First-principles data

According to GW (G₀W₀@r2SCAN), RbAgC2 in P42/mmc, No. 131 has a calculated Eg of 4.53 eV.